DFT results

Task: estimate the r2SCAN+rVV10 result for the Cmc2_1 Bi2GeO5(100)/P6_3mc ZnO(11-20) interface.
Answer: work of separation 2.13 J/m², shortest distance across 1.96 Å and interface dipole 0.219 eV

Q: What does r2SCAN+rVV10 give for the I4_1/amd Sn(110)/P6_3/mmc Ti2GaC(0001) interface?
A: The work of separation is 3.22 J/m², the shortest distance across is 2.76 Å and the contact potential is -0.300 eV.

Q: What does r2SCAN+rVV10 give for the P-3m1 MgI2(0001)/P-3m1 SrMg2N2(0001) interface?
A: The work of separation is 0.239 J/m², the shortest distance across is 3.29 Å and the interface dipole is -0.337 eV.

Q: What does r2SCAN+rVV10 give for the P6_3/mmc Ru(10-10)/Fm-3m VN(100) interface?
A: The work of separation is 3.15 J/m², the shortest distance across is 2.08 Å and the contact potential is 0.989 eV.